r²SCAN with a full core hole gives an O atom (neighbours Ga at 1.83 Å (which has 4 O), Zn at 2.05 Å (4 O), Zn at 2.08 Å (5 O), In at 2.25 Å (6 O)) in amorphous In-Ga-Zn oxide (In:Ga:Zn = 5:1:6) (defect-free, quenched sample 2, 1 eV broadening, energy scale calibrated to ZnO's measured peak) (remark: not checked against measurements; a learned potential made the glass) a peak cross-section of the O K-edge absorption (1st of 2 peaks) of 1.01 Mb and a peak cross-section of the O K-edge absorption (2nd of 2 peaks) of 1.10 Mb.
PBE0-D3(BJ)//ωB97X-D3(BJ) gives gaseous SnHF (name: fluorohydridotin) (remark: not checked against measurements) a vertical ionization energy of 9.45 eV, an adiabatic ionization energy of 9.28 eV, a vertical electron affinity of 1.11 eV, an adiabatic electron affinity of 1.20 eV and an anion vertical detachment energy of 1.25 eV.
PBEsol on r²SCAN+rVV10 geometries predicts that an unsupported ultrathin film of alpha-phase Ga$_{2}$O$_{3}$ (corundum, R$\bar{3}$c) consisting of 6 cation layers parallel to (0001) (indices for (a, b, c) = (5.0, 5.0, 13.4) Å, 2 H$_{2}$O(ads) per 22 Å² on each side) (remark: not checked against measurements) has an energy relative to the bulk β (C2/m) phase and free H2O at 0 K of -96.0 meV per cation and an energy of the crystal that it was cut from relative to the bulk β (C2/m) phase of 24.7 meV per cation.
HSE06+rVV10 on r²SCAN+rVV10 geometries predicts that a lone Mn atom on free-standing graphene with a single C vacancy, strained by +6% biaxially (remark: not checked against measurements; leaving the opening costs more) has a barrier to pass through the sheet from where it lands of 0.81 eV.
B3LYP-D4/C-PCM with no outer waters gives the aqueous [MoO$_{3}$(C$_{6}$H$_{5}$O)(OH)]²⁻ ion (trigonal bipyramidal, singlet, ligand bound by 1 phenolic O; ligand, in any protonation state: phenolate) a O-H bond length of the most positive H of 0.969 Å, a zero-point energy of 302.5 kJ/mol and a coordination number of Mo of 5.
CCSD(T)//ωB97X-D3(BJ) gives the gas-phase dissociative electron attachment e⁻ + GaBr3(CO) → GaBr2(CO)⁻ (as loosely held pieces) + Br (remark: not checked against measurements) a thermochemical threshold energy at 0 K of 0.51 eV.
HSE06 predicts that NbRh (Pmma) (r²SCAN geometry, b < c < a setting) has a ballistic conductance per area (across the (111) plane) of 0.999 ×10¹⁵ S/m².
transition-state theory on r²SCAN+rVV10 predicts that the reaction N-H* + Hf(NMe2)4 → N-Hf(NMe2)3* + HNMe2 (Hf(NMe2)4 = tetrakis(dimethylamido)hafnium) at a full inhibitor layer of (dimethylamino)trimethylsilane (bound by SiMe3(NMe2) + H* → SiC3H9* + C2H7N; 2.0 per nm²), less one molecule per cell, on β-Si$_{3}$N$_{4}$(0001) with 6.0 OH/nm² and 6.0 NH/nm² (1.50 nm² supercell, gas pressure 10 Pa) (remark: not checked against measurements; an unconfirmed saddle; other bonds change too; the slab has a lower form; with estimated vibrations) has a log10 of the net rate per site in s⁻¹, ignoring competing reactions (150 °C) of -3.6, a log10 of the net rate per site in s⁻¹, ignoring competing reactions (250 °C) of -3.2 and a log10 of the net rate per site in s⁻¹, ignoring competing reactions (350 °C) of -3.2.
optB86b-vdW gives a bilayer of WSSe (Se-W-S from the bottom) on MoSSe (Se-Mo-S from the bottom) in AbA BcB stacking (stacking notation starts at the bottom, capitals mark anions, common in-plane lattice imposed on the layers) (remark: not checked against measurements; sensitive to the choice of valence shells) an interlayer spacing between the facing atomic planes of 3.138 Å.
r²SCAN+rVV10 gives polar orthorhombic (Pca21) ZrO2 with Mg on 3.12% of the cation sites and compensating vacancies on 1.56% of the O sites ((001) film at +1% biaxial strain, one quasi-random Zr31MgO63 cell, uniform polarization reversal through the tetragonal structure) (remark: not checked against measurements) a switching barrier of 32.6 meV per formula unit, an energy of the reversed state relative to the start, with the dopants left in place of 7.4 meV per formula unit and a spontaneous polarization (half the charge switched along c) of 45.9 μC/cm².
transition-state theory on r²SCAN+rVV10 gives the reaction SiH3CH3(g) → SiH3* + CH3* (dissociative adsorption; the two halves go to the two atoms of one dimer) at whichever two nearby dimer atoms give the lowest path (bare Si and bare Si) on clean Si(001)-2×1 (2.36 nm² cell) (remark: this method missed its lab check on barriers) a log10 of the rate of crossing the barrier in s⁻¹ (from the gas at 1 Torr, per free site, 400 °C) of -4.0, a log10 of the rate of crossing the barrier in s⁻¹ (from the gas at 1 Torr, per free site, 600 °C) of -2.7, a log10 of the rate of crossing the barrier in s⁻¹ (from the gas at 1 Torr, per free site, 800 °C) of -1.8, a log10 of the rate of crossing the barrier in s⁻¹ (from the gas at 1 Torr, per free site, 1000 °C) of -1.2, a log10 of the rate constant of crossing the barrier in s⁻¹ (from the adsorbed state, 400 °C) of 2.6 and a log10 of the rate constant of crossing the barrier in s⁻¹ (from the adsorbed state, 600 °C) of 4.7.
transition-state theory on ωB97M(2)//PBE0-D3(BJ) gives the gas-phase reaction Ga(OEt)3 → Ga(OH)(OEt)2 + C2H4 (remark: not checked against measurements) a log10 of the high-pressure rate constant in s⁻¹ (200 °C) of -14.6, a log10 of the high-pressure rate constant in s⁻¹ (300 °C) of -9.5 and a log10 of the high-pressure rate constant in s⁻¹ (400 °C) of -6.0.
r²SCAN+rVV10 predicts that the reaction [C7H17NO2Si]H* + MoCl5 → [C7H17NO2Si]MoCl4* + HCl at a full inhibitor layer of (3-aminopropyl)triethoxysilane (bound by APTES + H* → SiC7H18NO2* + C2H6O; 1.4 per nm²) on OH-terminated amorphous SiO$_{2}$ (4.1 OH nm⁻²) (in-plane cell area 1.45 nm²) (remark: an unconfirmed saddle; one patch of a glass that a learned potential made; the slab has a lower form) has a Bader charge of the reacting N atom at the transition state of -1.18 e, a Bader charge of the reacting H atom at the transition state of 0.39 e, a Bader charge of the reacting Mo atom at the transition state of 2.13 e and a Bader charge of the reacting Cl atom at the transition state of -0.44 e.
r²SCAN predicts that low-density amorphous InGaZnO$_{4}$ (5.24 g/cm³) with one O atom replaced by F (Q = +1, fluoride ion, CN = 2, F–Ga/F–Zn distances 1.88/2.05 Å) (remark: a learned potential made the glass) has a highest harmonic wavenumber of the defect's atoms, with the host held of 433 cm-1 and a Bader charge of that F of -0.78 e.
r²SCAN with HSE06 band edges gives beryllium substituting for silicon in zincblende SiC (remark: a further charge may be stable) a highest stable charge of 0.00 e and a lowest stable charge of -2 e.
ωB97M-V//ωB97X-D3(BJ) gives the homogeneous gas reaction MoO$_{2}$Br$_{2}$ + HCHO → Mo(HCOO)(OH)Br$_{2}$ (addition route) (remark: not checked against measurements) a transition-state enthalpy at 298 K (relative to the separated reactants, singlet path, step 2 of 2) of 207.4 kJ/mol.
r²SCAN+rVV10 with HSE06 band edges predicts that interstitial Cu in zinc-blende InP (F-43m) (in the growth that favours it most, with chemical potentials relative to the elements of 0 eV for Cu) (remark: a lower state may be missing; not checked against measurements) has a formation energy with Fermi level at valence band top (charge +1) of 0.32 eV and a formation energy with Fermi level in mid gap of 1.03 eV.
transition-state theory on ωB97M-V//PBE0-D3(BJ) gives the gas-phase reaction SiF3(NHMe) → SiHF3 + HN=CH2 (remark: not checked against measurements) a log10 of the high-pressure rate constant in s⁻¹ (200 °C) of -25.2, a log10 of the high-pressure rate constant in s⁻¹ (300 °C) of -18.5 and a log10 of the high-pressure rate constant in s⁻¹ (400 °C) of -13.9.
LAK on r²SCAN geometries predicts that an O atom (bonded to 2 Ga and 1 Zn at 1.82 to 1.94 Å) in amorphous In-Ga-Zn oxide (In:Ga:Zn = 2:2:1) (defect-free, quenched sample 7) (remark: such values missed their lab check; a learned potential made the glass; the sign means little, as η is near 1) has a quadrupole coupling C_Q of ¹⁷O of 3.56 MHz.
RPBE//rev-vdW-DF2 predicts that CoH(PF$_{3}$)* → CoH* + PF$_{3}$* on Co/Si-terminated CoSi(100) (remark: no saddle, as the path falls straight to the products) has an energy of the proposed path's top above the adsorbed reactant of 0.04 eV.
B2GP-PLYP-D3(BJ)//ωB97X-D3(BJ) gives the gas-phase dissociative ionization e⁻ + MeSO3H → CH2SO2OH + H⁺ + 2 e⁻ (parent molecule: methanesulfonic acid) (remark: not checked against measurements) a thermochemical threshold energy at 0 K of 17.95 eV.
r²SCAN+rVV10 gives a single ruthenium adatom on W(110) whose surface layer is a quarter Sn (remark: not checked against measurements; the added element's arrangement is assumed) a hopping diffusion barrier in the easiest direction of 1.511 eV and a barrier for exchange with a surface atom of 1.678 eV.
HSE06 at r²SCAN's lattice predicts that zirconium substituting for aluminum complexed with carbon substituting for oxygen in alpha-Al$_{2}$O$_{3}$ (R$\bar{3}$c) (charge -1, C1 symmetry, local vibrational mode: the highest of 2) (remark: its lab check passed, but had no case like this) has a harmonic wavenumber of 1049 cm-1.
a mean-field microkinetic model on optB88-vdW//rev-vdW-DF2 (worse than guessing on published processes) gives the MoO$_{2}$I$_{2}$/CH$_{3}$CH(CH$_{3}$)OH thermal ALD process for Mo on Mo(110) (doses: 10 Pa for 2 s then 100 Pa for 10 s, with 5 s purges) (remark: this model missed its lab check; saturation is unsure, as dense layers rebuild the surface; no growth of Mo, with solid MoO2 favoured; that may be false, as this functional puts deposition too far uphill) a net Mo growth per cycle (100 °C) of 0.00 atoms/nm², a net Mo growth per cycle (300 °C) of 0.00 atoms/nm² and a net Mo growth per cycle (400 °C) of 0.00 atoms/nm².